{"compound": "ordered Mg0.5Cd0.5S", "space_group": "P-4m2, tetragonal", "method": "r²SCAN shifted to the HSE06 gap", "optical absorption edge at 1 μm⁻¹ (direct transitions only) [eV]": 3.18, "calculated optical absorption onset relative to E_g [eV]": 0.03, "optical absorption edge at 10 μm⁻¹ (direct transitions only) [eV]": 4.21, "linear absorption coefficient (direct transitions, 589 nm) [per μm]": 0.00, "theoretical maximum power conversion efficiency of a 0.5 μm thick solar cell from direct absorption [%]": 2.8}